Simulation summary

CsKPdH2 [I4mm], (110) surface, 12.0 Å film; TPSS; E_vac − E_VBM 2.84 eV
δ-TaNO(1 1 0) surface, 9.7 Å film; vdW-DF2; E_vac − E_VBM 6.66 eV
Cs2PbSbH [P21/m], (010) surface, 13.9 Å film; PBEsol+D3(BJ); E_vac − E_VBM 2.23 eV
Ba₄N₂HBr(11-20) surface [R-3m], 10.0 Å film; HISS; E_vac − E_VBM 2.82 eV
Al₂Ga₄AsSb₅(1 0 0) surface [C2], 6.4 Å film; HSE06; E_vac − E_VBM 5.18 eV
RbSbTe2 [R3m], (11-20) surface, 6.7 Å film; WC; E_vac − E_VBM 3.93 eV
caesium tetrachloroaluminate(1 0 0) surface [Pnma], 11.6 Å film; r2SCAN; E_vac − E_VBM 7.39 eV
Cs5HBr4 [I4/mmm], (110) surface, 10.7 Å film; r2SCAN; E_vac − E_VBM 3.84 eV
ordered Si₀.₅Ge₀.₂₅Sn₀.₂₅(1 0 0) surface [Ama2], 10.0 Å film, hydrogen-capped; HSE06; E_vac − E_VBM 4.80 eV
VCa₂O₄, (010)-oriented slab, about 14 Å thick (on the ordered crystal's own axes), with Mg for the outermost Ca; r2SCAN; E_vac − E_VBM 4.47 eV
Sn₂TeSe₆, neutral Se on the Sn site (Se_Sn) in a sheet, 27-atom cell; r2SCAN; E_vac − E_VBM 5.81 eV
Zr4SnSe10, sheet; mBEEF; E_vac − E_VBM 6.36 eV